Compound & Space group & Case & Method & Result \\
\hline
TaTiBiO$_{6}$ & P$\bar{3}$1c & (10$\bar{1}$0) surface plane, Ti (out of TiTa) termination above a half layer of O, a half layer of O, Ta (out of TiTa) and Bi$_{2}$O$_{4}$, from the bulk band edges & DFT-HSE06 & electron affinity 2.96 eV \\
monoclinic zirconium dioxide & P2$_{1}$/c & Ni incorporated on the Zr sublattice (NiZr) & r²SCAN with HSE06 band edges & emission width at 300 K (electron capture at charge -1) 0.67 eV \\